Calculated properties

crystal & symmetry & system & method & remark & result \\
\hline
4H-SiC & P6_3mc & F-vacancy pair (F_C–V_Si), 4H polytype, charge -2, spin 1/2, on the hexagonal site of Si and the quasi-cubic site of C, about C1 symmetry, nucleus: Si with 4 C at 1.84 to 1.89 Å, 1.84 Å from the atom with the most spin & DD-PBE0 on HSE06 geometries & - & net spin on the atom (in its Voronoi cell) 0.010 electrons \\
β-Si3N4 & P63/m & P on N's site, charge +1, spin 1/2, on the N site with 3 Si at a mean 1.73 Å, about C3h symmetry, nucleus: P with 3 Si at 2.12 to 2.13 Å, part of the defect and with the most spin & PBEsol on HSE06 geometries & this charge is never the stable one & net spin on the atom (in its Voronoi cell) 0.570 electrons \\
c-Si & - & substitutional Ta dopant, charge -1, spin 1, about Td symmetry, nucleus: Si with 4 Si at 2.36 Å, 8.05 Å from the atom with the most spin, mean of 24 alike & DD-PBE0 on HSE06 geometries & - & net spin on the atom (in its Voronoi cell) 0.002 electrons \\
α-quartz SiO2 & - & C interstitial, charge -1, spin 1/2, about C1 symmetry, nucleus: Si with 3 O at 1.62 to 1.63 Å and 1 C at 1.81 Å, 1.81 Å from the atom with the most spin, mean of 2 alike & PBEsol on HSE06 geometries & - & net spin on the atom (in its Voronoi cell) 0.038 electrons \\
monoclinic HfO2 & P2_1/c & Ti interstitial, charge +3, spin 1/2, about C1 symmetry, nucleus: Hf with 7 O at 1.99 to 2.34 Å and 1 Ti at 2.57 Å, 2.57 Å from the atom with the most spin & DD-PBE0 on HSE06 geometries & - & net spin on the atom (in its Voronoi cell) 0.061 electrons \\
monoclinic ZrO2 & P2_1/c & F-H pair (F_O–H_i), charge +1, spin 1/2, on the O site with 3 Zr at a mean 2.09 Å, about C1 symmetry, nucleus: Zr with 6 O at 2.11 to 2.21 Å and 1 F at 2.23 Å, with the most spin & DD-PBE0 on HSE06 geometries & this charge is never the stable one & net spin on the atom (in its Voronoi cell) 0.388 electrons \\
zincblende SiGe & F-43m & vacancy-H pair (V_Si–H_i), an ordered alloy, charge -2, spin 1/2, about Cs symmetry, nucleus: Si with 4 Ge at 2.40 to 2.42 Å, 6.3 Å from the atom with the most spin, mean of 2 alike & DD-PBE0 on HSE06 geometries & - & net spin on the atom (in its Voronoi cell) 0.017 electrons \\
orthorhombic Si2N2O & Cmc2_1 & Fe incorporated on the Si sublattice, charge -1, spin 5/2, about C1 symmetry, nucleus: N with 2 Si at 1.67 to 1.68 Å and 1 Fe at 1.89 Å, 1.89 Å from the atom with the most spin & r2SCAN on HSE06 geometries & - & net spin on the atom (in its Voronoi cell) 0.192 electrons \\
cubic InP & F-43m & In-site vacancy, charge 0, spin 1/2, about Cs symmetry, nucleus: P with 4 In at 2.55 to 2.59 Å, 2.59 Å from the atom with the most spin & PBEsol on HSE06 geometries & a lower, rearranged state exists; the state is in doubt & net spin on the atom (in its Voronoi cell) 0.058 electrons \\
monoclinic HfZrO4 & Pc & oxygen divacancy (V_O–V_O), polar orthorhombic phase, Hf and Zr in alternate (001) planes, charge -1, spin 1/2, on the O site with 2 Hf and 2 Zr at a mean 2.19 Å and the O site with 2 Hf and 2 Zr at a mean 2.19 Å, about C1 symmetry, nucleus: Hf with 6 O at 2.04 to 2.23 Å, 3.86 Å from the atom with the most spin & HSE06 & this charge is never the stable one & net spin on the atom (in its Voronoi cell) 0.099 electrons; net s spin on the atom (in its PAW sphere) 0.002 electrons; net p spin on the atom (in its PAW sphere) 0.003 electrons; net d spin on the atom (in its PAW sphere) 0.050 electrons \\